DFT results

V2Pt2S3Se5 (P1), Cr substituting for V (next to 3 S and 3 Se), 1 in 4
functional: r2SCAN+rVV10
cell length a: 3.545 Å
lattice parameter b: 5.923 Å
lattice constant c: 12.05 Å
mean dopant-site bond length (CN = 6): 2.445 Å
change in average atomic volume: 0.426 %